First-principles data

[a collision-limit estimate on ωB97M-V//PBE0-D3(BJ) with Lindemann falloff] the gas-phase reaction Al(N(CH3)2)2Br → Al(N(CH3)2)(CH3N)Br + CH3 (remark: not checked against measurements): log10 of the upper limit to the rate constant in s⁻¹ at 300 °C in 100 Pa of N₂ = -13.2
[a collision-limit estimate on ωB97M-V//PBE0-D3(BJ) with Lindemann falloff] gas-phase reaction Al(Me-amd)(CH3)2 → Al(CH3)2 + Me-amd, Me-amd: N,N'-dimethylacetamidinate (remark: not checked against measurements): log10 of the upper limit to the rate constant in s⁻¹ at 300 °C in 100 Pa of N₂ = -26.3
[a collision-limit estimate on ωB97M(2)//PBE0-D3(BJ) with Lindemann falloff] gas-phase reaction AlH(CH3)2 → AlH(CH3) + CH3 (remark: not checked against measurements): log10 of the upper limit to the rate constant in s⁻¹ at 300 °C in 100 Pa of N₂ = -14.1
[a collision-limit estimate on ωB97M-V//PBE0-D3(BJ) with Lindemann falloff] the gas-phase reaction Pt(CH3)3Cp → Pt(CH3)2Cp + CH3 (remark: not checked against measurements): log10 of the upper limit to the rate constant in s⁻¹ at 300 °C in 100 Pa of N₂ = -1.1
[transition-state theory on ωB97M(2)//ωB97M-V with Lindemann falloff] gas-phase reaction Ru(CH2CHCH2)2(cod) → RuH(CH2CHCH2)(cod) + CH2CCH2, cod: 1,5-cyclooctadiene (remark: the same calculation in ωB97M-V missed its lab check on main-group rates; the saddle lies below the separated products; a bond opens before this saddle, over an unknown barrier): log10 of the upper limit to the rate constant in s⁻¹ at 300 °C in 100 Pa of N₂ = -3.0
[a collision-limit estimate on ωB97M-V//PBE0-D3(BJ) with Lindemann falloff] the gas-phase reaction NbCp(CO)4 → NbCp(CO)3 + CO (remark: not checked against measurements; unsure, as CCSD(T) disagrees; a ground state's spin is unsure; the products need a change of spin): log10 of the upper limit to the rate constant in s⁻¹ at 300 °C in 100 Pa of N₂ = 5.0
[a collision-limit estimate on ωB97M(2)//PBE0-D3(BJ) with Lindemann falloff] gas-phase reaction SiH3N(C(CH3)(NCH(CH3)2))(CH(CH3)2) → SiH3N(C(CH3)(NCH(CH3)2))(CHCH3) + CH3 (remark: not checked against measurements): log10 of the upper limit to the rate constant in s⁻¹ at 300 °C in 100 Pa of N₂ = -10.4
[a collision-limit estimate on r²SCAN-D4//PBE0-D3(BJ) with Lindemann falloff] the gas-phase reaction CH3C(NH)NH2 → NH2CNH + CH3 (remark: not checked against measurements): log10 of the upper limit to the rate constant in s⁻¹ at 300 °C in 100 Pa of N₂ = -12.6